First-principles data

transition-state theory on optB88-vdW//r2SCAN+rVV10 (no better than guessing on published processes) predicts that the initial uptake of MoCl5 after the inhibitor ethanol (100 Pa; a full layer wherever it stays) on Mo(110) (bare) against a-Si3N4 terminated by NH2 at 4.3 per nm² and NH at 4.3 per nm² (precursor pressure of 10 Pa) (remark: r2SCAN+rVV10 missed its lab check on sticking probabilities; first steps on ideal surfaces, not a film's selectivity; one patch of a glass that a learned potential made; the slab has a lower form; this approach missed its lab check on selectivity; uptake on Mo(110) is rough; uptake on Si3N4 is rough) has a log10[uptake rate on Mo(110) / uptake rate on Si3N4] at 250 °C of 0.0, a log10[uptake rate on Mo(110) / uptake rate on Si3N4] at 400 °C of 0.0 and a log10[uptake rate on Mo(110) / uptake rate on Si3N4] at 550 °C of 0.4.